DFT results

When ScCoZn (Imma) (-2% biaxial strain in the (100) plane) is calculated with PBEsol+DMFT, the highest long-lived on-site d-electron moment in the paramagnetic (PM) phase is 0.198 Bohr magnetons, the largest instantaneous d-shell magnetic moment is 1.409 Bohr magnetons and the mass enhancement m*/m is 1.254.
When orthorhombic lanthanum titanium trioxide (Pnma) is calculated with PBEsol+DMFT, the highest long-lived on-site d-electron moment in the paramagnetic (PM) phase is 0.444 Bohr magnetons, the largest instantaneous d-shell magnetic moment is 1.349 Bohr magnetons and the mass enhancement m*/m is 1.851.
We ran EAM (force field) on Fe3PtNi2 (Cmmm) (+1.2% shear strain between [001] and [100]) and found that its strain-induced change in total energy is 0.467 meV per atom and its shearing stress is 1.084 GPa.
When CoNi3Sn6Y (Cm) (ε_biax = -1% in the (001) plane) is calculated with PBEsol+DMFT, the calculated band gap E_g is 0.0 eV.
We ran hybrid DFT (HSE06) on LaIr2Zn2 (I4/mmm) and found that its average volume per atom is 19 Å³ per atom.
We ran PET-OMAD-S (machine-learned potential) on Ge6SSe4Te (Cm) (at p = 3 GPa) and found that its average volume per atom is 21 Å³ per atom.
We ran hybrid DFT (HSE06) on kesterite CZTSe and found that its calculated direct band gap is 0.804 eV. In the lab, it shows a band gap of 1.0 eV (kesterite, approximate value).
When copper cobalt tin sulfide (Cu2CoSnS4) (I-42m) is calculated with DFT (LDA) (remark: not the ground state), the near-Fermi-level density of states (DOS, window half-width ≈ 0.2 eV) is 0.514 states/eV per atom, the spin polarisation near the Fermi level is -56.39 % and the largest atomic spin magnetic moment is 1.894 Bohr magnetons.